{"formula": "SnS2", "case": "sheet, both in-plane lattice constants changed by +3%", "xc": "DFT-PBEsol", "CBM depth below vacuum [eV]": 5.4}
{"formula": "tetragonal TaIr8", "sg": "I4/mmm", "xc": "DFT-r2SCAN", "lattice constant a [angstrom]": 8.232, "lattice constant c [angstrom]": 3.880, "theoretical density [g/cm^3]": 21.71, "⟨dNN⟩ [angstrom]": 2.726}